With HISS, we obtain for N on O's site in HfZrO4 [Pc] (on the O site with 2 Hf + 2 Zr neighbours at a mean 2.19 Å, net spin 0 μB at charge +7 and 1 μB at charge +6, in a metastable form at charge +6) (remark: it has rearranged away from the named sites; one charge is never the lowest (negative U); an unsure charge correction; a lower structure may be missing; this method missed its lab check) a transition level ε(7+/6+) measured from the VBM of 4.39 eV and a transition level ε(7+/6+) measured down from the CBM of 2.10 eV.